Simulation summary

(101) face of alpha-cristobalite SiO2 carrying 4.9 hydroxyls per square nanometre as single silanols, Ni atom (in C5H5Ni; bonded to 5 C, and to O of the surface) of the adsorbed product of the step O-H* + NiCp2 → O-Ni(C5H5)* + CpH, 0.61 nm⁻² coverage by r²SCAN ΔSCF on r²SCAN+rVV10 geometries (remark: not checked against measurements; the product may have lower forms; about the mean of a spin-split line; functionals disagree widely; less sure for a transition metal in a compound) -> Ni 2p3/2 CLS in the initial-state approximation, relative to Ni bonded to 4 C in an isolated Ni(CO)4 molecule -0.75 eV